Relaxed structures from a DFT study of Hf on W's site at the ⟨100⟩ edge dislocation in W (Im-3m)

They can include metastable forms and reference structures, such as a clean host or a free molecule. Learned potentials proposed many of the starting structures, and made any amorphous part.

The defect in the dipole's cell (HfW587), relaxed in PBEsol with the first 386 atoms held:
588
Lattice="33.445 0 0 0.0809 31.2054 2.2307 0 0 8.9226" pbc="T T T"
W 2.45 0.112 2.232
W 5.795 0.27 2.232
W 12.425 0.322 2.232
W 9.115 0.389 2.233
W 0.664 2.185 2.232
W 3.999 2.333 2.232
W 14.274 2.309 2.232
W 7.396 2.539 2.232
W 10.779 2.627 2.232
W 29.096 4.163 2.231
W 16.137 4.323 2.232
W 32.348 4.284 2.231
W 2.171 4.414 2.232
W 12.809 4.541 2.233
W 5.481 4.56 2.232
W 8.957 4.834 2.232
W 21.084 6.326 2.231
W 24.266 6.288 2.231
W 27.449 6.329 2.231
W 17.896 6.437 2.232
W 30.641 6.422 2.231
W 0.392 6.541 2.232
W 14.69 6.59 2.232
W 3.595 6.667 2.232
W 11.393 6.681 2.233
W 6.807 6.814 2.232
W 22.718 8.534 2.231
W 25.854 8.534 2.232
W 19.59 8.608 2.232
W 28.993 8.598 2.231
W 16.487 8.743 2.232
W 32.126 8.707 2.232
W 1.792 8.837 2.232
W 13.454 8.913 2.232
W 4.85 8.987 2.232
W 7.802 9.185 2.233
W 10.563 9.183 2.232
W 21.205 10.814 2.231
W 24.3 10.77 2.231
W 27.401 10.803 2.231
W 18.135 10.932 2.232
W 30.495 10.9 2.231
W 0.12 11.032 2.232
W 15.109 11.109 2.232
W 3.159 11.185 2.232
W 12.132 11.34 2.232
W 6.156 11.366 2.233
W 9.147 11.52 2.232
W 22.769 13.034 2.231
W 25.846 13.027 2.231
W 19.71 13.134 2.232
W 28.918 13.105 2.231
W 31.969 13.237 2.232
W 16.683 13.304 2.232
W 1.557 13.392 2.232
W 13.679 13.516 2.232
W 4.576 13.559 2.232
W 7.603 13.698 2.233
W 10.657 13.694 2.232
W 21.245 15.331 2.231
W 24.306 15.262 2.231
W 27.367 15.314 2.231
W 30.408 15.446 2.232
W 18.22 15.505 2.232
W 33.437 15.603 2.232
W 15.21 15.702 2.232
W 3.022 15.76 2.233
W 6.063 15.893 2.233
W 9.124 15.944 2.233
W 12.184 15.875 2.233
W 31.872 17.814 2.232
W 1.46 17.969 2.232
W 4.512 18.101 2.233
W 13.72 18.072 2.232
W 7.584 18.179 2.233
W 10.661 18.172 2.233
W 33.31 20.174 2.232
W 2.935 20.306 2.233
W 6.028 20.403 2.233
W 9.13 20.437 2.233
W 12.224 20.392 2.233
W 1.303 22.499 2.233
W 4.436 22.608 2.233
W 7.576 22.673 2.232
W 10.712 22.672 2.233
W 2.789 24.784 2.233
W 5.981 24.877 2.233
W 9.164 24.918 2.233
W 1.082 26.922 2.233
W 4.334 27.044 2.233
W 7.571 27.131 2.233
W 10.794 27.138 2.233
W 2.628 29.161 2.232
W 5.926 29.295 2.233
W 9.198 29.371 2.233
W 0.782 0.036 4.463
W 4.119 0.189 4.463
W 7.46 0.346 4.463
W 10.766 0.388 4.463
W 32.454 2.115 4.462
W 2.324 2.257 4.463
W 5.684 2.424 4.463
W 12.457 2.529 4.462
W 9.075 2.605 4.463
W 30.719 4.221 4.462
W 0.532 4.348 4.462
W 14.488 4.428 4.463
W 3.808 4.481 4.462
W 7.179 4.674 4.463
W 10.594 4.912 4.462
W 22.674 6.297 4.462
W 25.855 6.3 4.462
W 19.489 6.374 4.462
W 29.042 6.37 4.462
W 16.29 6.512 4.463
W 32.237 6.48 4.462
W 1.988 6.603 4.462
W 5.187 6.731 4.463
W 13.061 6.655 4.463
W 8.479 6.904 4.462
W 24.284 8.525 4.462
W 21.151 8.563 4.462
W 27.423 8.559 4.462
W 30.56 8.65 4.462
W 18.032 8.67 4.462
W 0.24 8.77 4.463
W 14.951 8.826 4.463
W 3.329 8.908 4.463
W 11.968 9.009 4.462
W 6.335 9.067 4.464
W 9.197 9.36 4.463
W 22.75 10.782 4.462
W 25.85 10.777 4.462
W 28.95 10.845 4.462
W 19.666 10.865 4.462
W 16.614 11.014 4.463
W 32.033 10.962 4.462
W 1.644 11.107 4.463
W 13.614 11.212 4.463
W 4.661 11.273 4.463
W 7.637 11.475 4.463
W 10.658 11.481 4.463
W 24.307 13.019 4.462
W 21.236 13.073 4.462
W 27.384 13.057 4.462
W 18.192 13.211 4.462
W 30.446 13.166 4.462
W 0.043 13.313 4.463
W 15.179 13.408 4.463
W 3.068 13.475 4.463
W 6.085 13.639 4.463
W 12.176 13.619 4.463
W 9.13 13.722 4.463
W 22.773 15.28 4.462
W 25.84 15.273 4.462
W 19.729 15.409 4.462
W 28.889 15.375 4.462
W 31.923 15.524 4.463
W 16.715 15.603 4.463
W 1.507 15.683 4.463
W 4.54 15.831 4.463
W 13.7 15.797 4.463
W 7.59 15.933 4.464
W 10.656 15.926 4.463
W 30.362 17.732 4.463
W 33.387 17.894 4.463
W 2.984 18.04 4.463
W 15.238 17.995 4.463
W 12.194 18.133 4.463
W 6.046 18.15 4.464
W 9.123 18.187 4.464
W 31.786 20.1 4.463
W 1.396 20.244 4.463
W 4.48 20.361 4.463
W 7.579 20.429 4.463
W 10.68 20.424 4.464
W 33.19 22.437 4.463
W 2.869 22.557 4.463
W 6.007 22.647 4.463
W 12.279 22.643 4.463
W 9.146 22.681 4.463
W 1.193 24.726 4.463
W 4.387 24.836 4.464
W 7.574 24.906 4.463
W 10.756 24.91 4.463
W 2.711 26.986 4.463
W 5.955 27.093 4.463
W 9.185 27.148 4.463
W 0.975 29.091 4.463
W 4.28 29.231 4.463
W 7.566 29.345 4.463
W 10.829 29.363 4.463
W 32.647 31.17 4.463
W 2.45 0.112 6.693
W 5.795 0.27 6.694
W 12.425 0.322 6.694
W 9.115 0.389 6.694
W 0.664 2.185 6.693
W 3.999 2.333 6.693
W 14.274 2.309 6.694
W 7.396 2.539 6.694
W 10.779 2.627 6.694
W 29.096 4.163 6.693
W 16.137 4.323 6.693
W 32.348 4.284 6.693
W 2.171 4.414 6.693
W 12.809 4.541 6.694
W 5.481 4.56 6.694
W 8.957 4.834 6.694
W 21.084 6.326 6.693
W 24.266 6.288 6.693
W 27.449 6.329 6.693
W 17.896 6.437 6.693
W 30.641 6.422 6.693
W 0.392 6.541 6.693
W 14.69 6.59 6.693
W 3.595 6.667 6.693
W 11.393 6.681 6.694
W 6.807 6.814 6.693
W 22.718 8.534 6.693
W 25.854 8.534 6.693
W 19.59 8.608 6.693
W 28.993 8.598 6.693
W 16.487 8.743 6.693
W 32.126 8.707 6.693
W 1.792 8.837 6.693
W 13.454 8.913 6.693
W 4.85 8.987 6.694
W 7.802 9.185 6.694
W 10.563 9.183 6.694
W 21.205 10.814 6.693
W 24.3 10.77 6.692
W 27.401 10.803 6.693
W 18.135 10.932 6.693
W 30.495 10.9 6.693
W 0.12 11.032 6.693
W 15.109 11.109 6.693
W 3.159 11.185 6.693
W 12.132 11.34 6.693
W 6.156 11.366 6.694
W 9.147 11.52 6.694
W 22.769 13.034 6.693
W 25.846 13.027 6.693
W 19.71 13.134 6.693
W 28.918 13.105 6.693
W 31.969 13.237 6.693
W 16.683 13.304 6.693
W 1.557 13.392 6.693
W 13.679 13.516 6.694
W 4.576 13.559 6.694
W 7.603 13.698 6.694
W 10.657 13.694 6.694
W 21.245 15.331 6.693
W 24.306 15.262 6.693
W 27.367 15.314 6.692
W 30.408 15.446 6.693
W 18.22 15.505 6.693
W 33.437 15.603 6.694
W 15.21 15.702 6.693
W 3.022 15.76 6.694
W 6.063 15.893 6.694
W 9.124 15.944 6.694
W 12.184 15.875 6.694
W 31.872 17.814 6.693
W 1.46 17.969 6.694
W 4.512 18.101 6.694
W 13.72 18.072 6.694
W 7.584 18.179 6.694
W 10.661 18.172 6.694
W 33.31 20.174 6.694
W 2.935 20.306 6.694
W 6.028 20.403 6.694
W 9.13 20.437 6.694
W 12.224 20.392 6.694
W 1.303 22.499 6.694
W 4.436 22.608 6.694
W 7.576 22.673 6.694
W 10.712 22.672 6.694
W 2.789 24.784 6.694
W 5.981 24.877 6.694
W 9.164 24.918 6.694
W 1.082 26.922 6.694
W 4.334 27.044 6.694
W 7.571 27.131 6.694
W 10.794 27.138 6.694
W 2.628 29.161 6.694
W 5.926 29.295 6.694
W 9.198 29.371 6.694
W 0.782 0.036 8.924
W 4.119 0.189 8.924
W 7.46 0.346 8.925
W 10.766 0.388 8.925
W 32.454 2.115 8.924
W 2.324 2.257 8.924
W 5.684 2.424 8.925
W 12.457 2.529 8.924
W 9.075 2.605 8.925
W 30.719 4.221 8.924
W 0.532 4.348 8.924
W 14.488 4.428 8.925
W 3.808 4.481 8.924
W 7.179 4.674 8.924
W 10.594 4.912 8.924
W 22.674 6.297 8.924
W 25.855 6.3 8.924
W 19.489 6.374 8.924
W 29.042 6.37 8.923
W 16.29 6.512 8.924
W 32.237 6.48 8.924
W 1.988 6.603 8.924
W 5.187 6.731 8.925
W 13.061 6.655 8.925
W 8.479 6.904 8.924
W 24.284 8.525 8.924
W 21.151 8.563 8.924
W 27.423 8.559 8.924
W 30.56 8.65 8.924
W 18.032 8.67 8.924
W 0.24 8.77 8.924
W 14.951 8.826 8.924
W 3.329 8.908 8.924
W 11.968 9.009 8.924
W 6.335 9.067 8.925
W 9.196 9.36 8.925
W 22.75 10.782 8.924
W 25.85 10.777 8.924
W 28.95 10.845 8.924
W 19.666 10.865 8.924
W 16.614 11.014 8.925
W 32.033 10.962 8.924
W 1.644 11.107 8.925
W 13.614 11.212 8.924
W 4.661 11.273 8.925
W 7.637 11.475 8.925
W 10.658 11.481 8.925
W 24.307 13.019 8.924
W 21.236 13.073 8.924
W 27.384 13.057 8.924
W 18.192 13.211 8.924
W 30.446 13.166 8.924
W 0.043 13.313 8.925
W 15.179 13.408 8.924
W 3.068 13.475 8.924
W 6.085 13.639 8.925
W 12.176 13.619 8.925
W 9.13 13.722 8.925
W 22.773 15.28 8.924
W 25.84 15.273 8.924
W 19.729 15.409 8.924
W 28.889 15.375 8.924
W 31.923 15.524 8.924
W 16.715 15.603 8.924
W 1.507 15.683 8.924
W 4.54 15.831 8.924
W 13.7 15.797 8.924
W 7.59 15.933 8.924
W 10.656 15.926 8.924
W 30.362 17.732 8.923
W 33.387 17.894 8.923
W 2.984 18.04 8.924
W 15.238 17.995 8.924
W 12.194 18.133 8.924
W 6.046 18.15 8.924
W 9.123 18.187 8.924
W 31.786 20.1 8.923
W 1.396 20.244 8.924
W 4.48 20.361 8.924
W 7.579 20.429 8.924
W 10.68 20.424 8.924
W 33.19 22.437 8.924
W 2.869 22.557 8.924
W 6.007 22.647 8.924
W 12.279 22.643 8.924
W 9.146 22.681 8.924
W 1.193 24.726 8.924
W 4.387 24.836 8.924
W 7.574 24.906 8.924
W 10.756 24.91 8.924
W 2.711 26.986 8.924
W 5.955 27.093 8.924
W 9.185 27.148 8.924
W 0.975 29.091 8.924
W 4.28 29.231 8.924
W 7.566 29.345 8.924
W 10.829 29.363 8.924
W 32.647 31.17 8.924
W 15.82 0.065 2.232
W 24.233 1.841 2.231
W 20.967 1.896 2.232
W 27.505 1.914 2.232
W 30.803 2.046 2.232
W 17.657 2.07 2.231
W 22.636 4.071 2.231
W 25.86 4.077 2.232
W 19.402 4.162 2.231
W 22.773 17.512 2.232
W 25.827 17.509 2.231
W 28.854 17.647 2.232
W 19.75 17.688 2.231
W 16.746 17.9 2.232
W 24.283 19.686 2.232
W 27.275 19.839 2.231
W 21.295 19.861 2.23
W 30.272 20.021 2.232
W 18.316 20.092 2.23
W 15.291 20.273 2.232
W 22.863 22.015 2.233
W 25.63 22.017 2.237
W 28.584 22.216 2.232
W 19.965 22.277 2.234
W 31.64 22.369 2.232
W 16.934 22.459 2.231
W 13.836 22.598 2.232
W 26.646 24.384 2.234
W 29.843 24.538 2.233
W 18.721 24.608 2.235
W 33.041 24.666 2.232
W 15.527 24.769 2.232
W 12.343 24.881 2.232
W 27.966 26.647 2.23
W 31.265 26.793 2.233
W 17.286 26.883 2.23
W 14.025 27.046 2.232
W 22.65 28.588 2.23
W 26.053 28.679 2.238
W 19.152 28.9 2.238
W 29.437 28.876 2.232
W 32.767 29.023 2.232
W 15.77 29.139 2.231
W 12.461 29.319 2.232
W 24.314 30.827 2.234
W 21.001 30.899 2.24
W 27.639 30.941 2.232
W 17.606 31.145 2.231
W 30.982 31.096 2.232
W 22.005 24.497 2.324
W 24.556 26.379 2.266
W 20.605 26.659 2.262
W 14.101 0.206 4.463
W 22.601 1.848 4.462
W 25.865 1.863 4.464
W 19.316 1.972 4.463
W 29.151 1.978 4.462
W 15.969 2.183 4.463
W 21.021 4.105 4.463
W 24.246 4.061 4.462
W 27.475 4.114 4.462
W 17.769 4.24 4.462
W 24.3 17.484 4.462
W 21.254 17.585 4.462
W 27.344 17.567 4.462
W 18.25 17.796 4.462
W 22.771 19.724 4.462
W 25.792 19.732 4.462
W 28.77 19.933 4.462
W 19.811 19.983 4.462
W 16.811 20.188 4.462
W 13.762 20.34 4.463
W 24.226 21.854 4.462
W 27.098 22.137 4.462
W 21.447 22.174 4.462
W 30.104 22.297 4.463
W 18.465 22.369 4.462
W 15.391 22.534 4.463
W 24.966 24.292 4.464
W 20.342 24.53 4.462
W 28.253 24.474 4.462
W 31.445 24.603 4.463
W 17.127 24.691 4.462
W 13.936 24.834 4.463
W 22.86 26.295 4.464
W 26.26 26.534 4.463
W 29.626 26.726 4.463
W 18.934 26.775 4.462
W 32.899 26.859 4.463
W 15.657 26.97 4.463
W 12.407 27.105 4.463
W 24.355 28.622 4.462
W 20.976 28.692 4.462
W 27.751 28.785 4.462
W 17.455 29.027 4.462
W 31.107 28.951 4.463
W 14.111 29.238 4.463
W 22.664 30.829 4.462
W 25.973 30.869 4.462
W 19.326 31.008 4.462
W 29.314 31.02 4.463
W 22.004 24.497 6.6
W 15.822 0.065 6.694
W 24.233 1.839 6.693
W 20.967 1.892 6.693
W 27.507 1.915 6.693
W 30.804 2.046 6.693
W 17.656 2.072 6.693
W 22.636 4.071 6.693
W 25.86 4.078 6.693
W 19.402 4.164 6.693
W 22.773 17.512 6.693
W 25.827 17.509 6.693
W 28.854 17.647 6.693
W 19.75 17.688 6.693
W 16.746 17.9 6.693
W 24.283 19.686 6.692
W 27.275 19.839 6.693
W 21.295 19.861 6.695
W 30.272 20.021 6.693
W 18.316 20.092 6.694
W 15.291 20.273 6.693
W 22.864 22.015 6.691
W 25.63 22.017 6.687
W 28.584 22.216 6.693
W 19.965 22.277 6.691
W 31.64 22.369 6.693
W 16.935 22.459 6.694
W 13.836 22.598 6.693
W 26.646 24.384 6.691
W 29.843 24.538 6.693
W 18.721 24.608 6.691
W 33.041 24.666 6.694
W 15.527 24.769 6.693
W 12.343 24.881 6.694
W 24.557 26.379 6.66
W 27.966 26.647 6.695
W 20.606 26.66 6.662
W 31.265 26.793 6.693
W 17.286 26.883 6.695
W 14.025 27.047 6.694
W 22.65 28.588 6.694
W 26.053 28.679 6.687
W 19.153 28.9 6.685
W 29.437 28.876 6.693
W 32.767 29.023 6.693
W 15.77 29.139 6.694
W 12.461 29.319 6.693
W 24.315 30.827 6.69
W 21.001 30.898 6.685
W 27.639 30.941 6.692
W 17.606 31.145 6.693
W 30.982 31.096 6.694
W 14.101 0.206 8.924
W 22.601 1.848 8.923
W 25.865 1.863 8.922
W 19.316 1.972 8.922
W 29.151 1.977 8.924
W 15.97 2.183 8.924
W 21.021 4.105 8.923
W 24.246 4.061 8.923
W 27.475 4.114 8.924
W 17.769 4.24 8.924
W 24.299 17.484 8.923
W 21.254 17.585 8.923
W 27.344 17.567 8.923
W 18.25 17.797 8.924
W 22.772 19.723 8.924
W 25.794 19.73 8.923
W 28.77 19.932 8.924
W 19.814 19.992 8.924
W 16.811 20.19 8.924
W 13.761 20.341 8.924
W 24.238 21.843 8.923
W 27.099 22.138 8.923
W 21.468 22.199 8.924
W 30.105 22.297 8.924
W 18.472 22.377 8.924
W 15.393 22.535 8.924
W 25.035 24.268 8.925
W 20.298 24.504 8.923
W 28.262 24.471 8.924
W 31.447 24.603 8.924
W 17.122 24.695 8.924
W 13.934 24.833 8.924
Hf 22.693 26.296 8.924
W 26.252 26.536 8.924
W 29.626 26.726 8.924
W 18.962 26.776 8.923
W 32.9 26.859 8.924
W 15.659 26.969 8.924
W 12.408 27.105 8.924
W 24.388 28.63 8.923
W 20.913 28.732 8.924
W 27.758 28.786 8.924
W 17.457 29.024 8.923
W 31.109 28.951 8.924
W 14.11 29.239 8.924
W 22.66 30.827 8.923
W 25.971 30.862 8.924
W 19.322 31.007 8.923
W 29.313 31.021 8.924
